1. vacancy on the C site near the SiO2-on-4H-SiC(11-20) interface, 6.9 Å inside the 4H-SiC as measured from interface 1, site with 4 bonds to Si: hybrid DFT (HSE06) (remark: one site in one model; this method missed its lab check) vertical level above valence band of 4H-SiC (charge +1 to 0) 2.31 eV, relaxation energy after the vertical transition (charge +1 to 0) 0.69 eV, vertical level above valence band of 4H-SiC (charge 0 to +1) 0.90 eV, relaxation energy after the vertical transition (charge 0 to +1) 0.73 eV, mass-weighted displacement ΔQ between the charge states (+1/0) 2.4 amu^½ Å